LaNi (Cmcm): calculated and measured properties

Formation energy
- calculated, LAK: -0.14 eV/atom
- calculated, optB88-vdW: -0.399 eV/atom
- calculated, PET-OMATPES (a learned potential that was trained on r²SCAN), at its own relaxed structure and not DFT's: -0.277 eV/atom
- calculated, MS2: -0.211 eV/atom
- calculated, BEEF-vdW: -0.365 eV/atom
- calculated, PBE0: -0.301 eV/atom
- calculated, PBEsol: -0.286 eV/atom
- calculated, HSE06: -0.305 eV/atom
- calculated, r²SCAN+D3: -0.254 eV/atom
- calculated, LDA: -0.291 eV/atom
- calculated, MACE-MPA-0 (a learned potential that was trained on PBE), at its own relaxed structure and not DFT's: -0.339 eV/atom
- calculated, PBE: -0.324 eV/atom
- calculated, rVV10: -0.343 eV/atom
- calculated, r2SCAN: -0.264 eV/atom
- experiment: -49.6 kJ/mol, or -0.257 eV/atom (formation enthalpy, CrB type)

Band gap
- calculated, mBEEF: 0.00 eV
- calculated, r²SCAN+rVV10: 0.00 eV
- calculated, PBEsol: 0.00 eV
- calculated, r2SCAN: 0.00 eV
- calculated, HISS+SOC: 0.00 eV
- calculated, vdW-DF: 0.00 eV
- calculated, PBE: 0.00 eV
- calculated, v2-sregTM: 0.00 eV
- calculated, vdW-DF-cx: 0.00 eV
- calculated, HSE06: 0.00 eV
- calculated, PBEsol+SOC: 0.00 eV
- calculated, PBEsol+DMFT: 0.00 eV
- experiment: 0 eV (a metal, no gap)

Debye temperature
- calculated, r2SCAN: 160 K
- experiment: 166 K (CrB type, from Bloch-Grüneisen fit to resistivity, Bloch-Grüneisen resistivity fit)